Calculated properties

With rev-vdW-DF2, we obtain for PbZnS2 in R-3m (ε_biax = -4.5% in the (0001) plane, all other strains zero) a hole mass (harmonic mean over directions) of 0.276 m_e, an energy relative to the unstrained cell of 35.88 meV/atom and a mean in-plane stress, positive in tension of -5.374 GPa.